{"formula": "orthorhombic AuZn5", "sg": "#65", "xc": "OFR2", "R(589 nm) [%]": 84.39, "n at 589 nm": 1.304, "optical extinction coefficient at a wavelength of 589 nm": 5.302, "n at 193 nm": 0.656, "optical extinction coefficient at a wavelength of 193 nm": 1.751}
{"formula": "tetragonal Ti4TaGe5", "sg": "#123", "xc": "MVS", "R(589 nm) [%]": 66.14, "n at 589 nm": 2.559, "optical extinction coefficient at a wavelength of 589 nm": 4.191, "optical extinction coefficient at a wavelength of 193 nm": 2.687}